First-principles data

We ran DFT-r2SCAN on Sc2Mg2Ag (space group No. 139) and found that its theoretical density is 3.73 g/cm^3, its signed distance to the hull of all other phases (positive above) is 17 meV/atom, its cohesive energy per atom is 2.99 eV per atom and its density of states at the Fermi energy is 0.68 per eV per atom. We ran DFT-r2SCAN on Be26PdSe27 (space group No. 216) and found that its theoretical density is 4.35 g/cm^3, its signed distance to the hull of all other phases (positive above) is 37 meV/atom, its cohesive energy per atom is 4.05 eV per atom and its density of states at the Fermi energy is 0.05 per eV per atom. When zinc-blende CdSe (space group F-43m) is calculated with DFT-r2SCAN, the theoretical density is 5.52 g/cm^3 and the cohesive energy per atom is 2.57 eV per atom. Measurements on it find a density of 5.674 g/cm³ (sphalerite). Measurements on CdSe (P63mc) find a cohesive energy of 484 kJ/mol (heats of formation). We ran DFT-r2SCAN on Hf8Ti15TaO48 (space group No. 8) and found that its theoretical density is 6.19 g/cm^3, its signed distance to the hull of all other phases (positive above) is 44 meV/atom and its cohesive energy per atom is 7.12 eV per atom. We ran DFT-r2SCAN on Ba2Cu3VS6 (space group No. 15) and found that its theoretical density is 4.46 g/cm^3, its signed distance to the hull of all other phases (positive above) is 22 meV/atom and its cohesive energy per atom is 4.43 eV per atom. We ran DFT-r2SCAN on Ho2ZnS4 (space group No. 62) and found that its theoretical density is 5.26 g/cm^3 and its signed distance to the hull of all other phases (positive above) is 16 meV/atom. We ran DFT-r2SCAN on Sc5Ru6Sn (space group No. 65) and found that its theoretical density is 8.08 g/cm^3, its signed distance to the hull of all other phases (positive above) is 7 meV/atom, its cohesive energy per atom is 5.64 eV per atom and its density of states at the Fermi energy is 0.74 per eV per atom. When Zr3AsTe3 (space group P63/m) is calculated with DFT-PBEsol, the theoretical density is 6.23 g/cm^3, the signed distance to the hull of all other phases (positive above) is 11 meV/atom and the density of states at the Fermi energy is 0.55 per eV per atom. When TiS3 (space group No. 11) is calculated with r2SCAN+rVV10, the theoretical density is 3.22 g/cm^3, the signed distance to the hull of all other phases (positive above) is -24 meV/atom and the cohesive energy per atom is 4.68 eV per atom. As measured, TiS3 (P21/m) has a density of 3.25 g/cm³ (x-ray). We ran DFT-r2SCAN on Hf6C5 (space group No. 12) (NSP calculation) and found that its theoretical density is 12.51 g/cm^3, its cohesive energy per atom is 7.97 eV per atom and its density of states at the Fermi energy is 0.206 per eV per atom. When CrAg20Au15 (space group Pmm2) is calculated with DFT-r2SCAN, the theoretical density is 13.74 g/cm^3, the signed distance to the hull of all other phases (positive above) is 26 meV/atom, the cohesive energy per atom is 3.17 eV per atom and the density of states at the Fermi energy is 0.23 per eV per atom. We ran r2SCAN+rVV10 on Rb2S3 (space group Cmc21) and found that its theoretical density is 3.01 g/cm^3, its signed distance to the hull of all other phases (positive above) is -43 meV/atom and its cohesive energy per atom is 3.15 eV per atom. When Rb2S3 (Cmc21) is measured, the density is 2.68 g/cm³.